{"compound": "Cr3WSb4", "space_group": "P2/m", "method": "DFT (PBEsol)", "magnetic moment [μB per atom]": 1.01}
{"compound": "CaMnTe₂", "space_group": "C2/m", "method": "revPBE", "magnetic moment [μB per atom]": 0.00}
{"compound": "Fe₂MnPtNi₄", "space_group": "Pmm2", "method": "optB88-vdW", "remark": "not the ground state", "magnetic moment [μB per atom]": 1.42}
{"compound": "Th₂CoAu₃", "space_group": "P6̄m2", "method": "DFT (PBEsol)", "magnetic moment [μB per atom]": 0.16}
{"compound": "CrTiCN", "space_group": "P4/mmm", "system": "-3% [100] uniaxial strain, lateral dimensions fixed", "method": "DFT (PBEsol)", "remark": "not the ground state", "magnetic moment [μB per atom]": 0.45}
{"compound": "2H-silver nickelate", "space_group": "P6₃/mmc", "method": "RPBE", "magnetic moment [μB per atom]": 0.25}
{"compound": "SrFe₂Bi₂", "space_group": "I4/mmm", "method": "rSCAN", "magnetic moment [μB per atom]": 1.06}
{"compound": "FeCo₃", "space_group": "Pmmm", "system": "+2% axial strain in the [010] direction", "method": "DFT (PBE)", "magnetic moment [μB per atom]": 1.81}
{"compound": "MnSiSb₂", "space_group": "P3m1", "method": "DFT (PBEsol)", "magnetic moment [μB per atom]": 0.84}
{"compound": "TaMnNiAl", "space_group": "F4̄3m", "system": "fixed TaMnIrAl cell", "method": "DFT-LDA", "magnetic moment [μB per atom]": 0.00}
{"compound": "MnZrO₃", "space_group": "R3c", "system": "biaxially strained by -1% in the (0001) plane", "method": "DFT (PBE)", "magnetic moment [μB per atom]": 0.00}
{"compound": "RuCoGeSi", "space_group": "P4mm", "system": "on the lattice of RuIrGeSi", "method": "LDA (VWN)", "magnetic moment [μB per atom]": 0.10}